Simulation summary

[r2SCAN+D3(BJ)-ATM] C18H10O4 [No. 2] (remark: doubtful): mean electron mass = 1.44 electron masses
[vdW-DF-cx] SnCa3Se4 [No. 123]: shear modulus (Hill average) = 31.85 GPa, Young's modulus (Hill average) = 79.29 GPa, elastic constant C11 = 95.96 GPa, elastic constant C12 = 44.87 GPa, elastic constant C13 = 15.57 GPa
[DFT (PBEsol)] Sr2OTe [No. 129]: volume = 26.5 Å³ per atom
[mBEEF] PbTa2O6 [Pmma]: hole mass (harmonic mean over directions) = 1.475 m_e